Task: estimate the derived from HSE06 and from an estimate of the branch point (r2SCAN) result for SrGa<sub>2</sub>As<sub>2</sub>O<sub>7</sub> (R32).
Answer: shifted CNL position E<sub>CNL</sub> − E<sub>C</sub> -2.766 eV

Q: What does derived from HSE06 and from an estimate of the branch point (r2SCAN) give for calcite-type GaBO3 (R-3c)?
A: The shifted CNL position E<sub>CNL</sub> − E<sub>C</sub> is -2.155 eV.

Q: What does derived from HSE06 and from an estimate of the branch point (r2SCAN+rVV10) give for SrGeSe<sub>2</sub> (Pmc2<sub>1</sub>)?
A: The shifted CNL position E<sub>CNL</sub> − E<sub>C</sub> is -0.334 eV.

Q: What does derived from HSE06 and from an estimate of the branch point (r2SCAN) give for Sr<sub>3</sub>Ga<sub>2</sub>O<sub>6</sub> (R3)?
A: The shifted CNL position E<sub>CNL</sub> − E<sub>C</sub> is -1.372 eV.

Task: estimate the derived from HSE06 and from an estimate of the branch point (r2SCAN+rVV10) result for Cd4Te3Se (Pmm2).
Answer: shifted CNL position E<sub>CNL</sub> − E<sub>C</sub> -0.281 eV

Task: estimate the derived from HSE06 and from an estimate of the branch point (r2SCAN) result for strontium gallate (SrGa<sub>2</sub>O<sub>4</sub>) (P2<sub>1</sub>/c).
Answer: shifted CNL position E<sub>CNL</sub> − E<sub>C</sub> -1.137 eV

Q: What does derived from HSE06 and from an estimate of the branch point (r2SCAN) give for In<sub>3</sub>AlN<sub>4</sub> (Cm)?
A: The shifted CNL position E<sub>CNL</sub> − E<sub>C</sub> is 0.376 eV.

Task: estimate the derived from HSE06 and from an estimate of the branch point (r2SCAN+rVV10) result for In<sub>7</sub>GaP<sub>8</sub> (F-43m).
Answer: shifted CNL position E<sub>CNL</sub> − E<sub>C</sub> -0.705 eV

Q: What does derived from HSE06 and from an estimate of the branch point (r2SCAN+rVV10) give for Ge<sub>3</sub>Te<sub>2</sub>Se (P-3m1)?
A: The shifted CNL position E<sub>CNL</sub> − E<sub>C</sub> is -0.917 eV.